compound & system & functional & remark & ν̃_harm [cm-1] \\
\hline
(101) surface of α-cristobalite SiO2 with 4.9 Q³ silanols/nm² & band of the Si-O stretch of OH bonded to In and Si (mixed with the motion of the slab's own bonds; one mode per cell) at the reacting site before the step In-O-H* + HfCl4 → In-O-HfCl3* + HCl (earlier: InMe3 binds at O-H and loses Me as CH4, then H2O replaces the grafted group's Me with OH, releasing CH4 (twice)), lateral cell size 1.6 nm² & rev-vdW-DF2 & such values missed their lab check in r2SCAN+rVV10 & 790 \\